Simulation summary

Q: What does GGA-PBEsol give for trigonal PbCdS$_2$ in P3m1, No. 156?
A: The volume is 29 Å³/atom.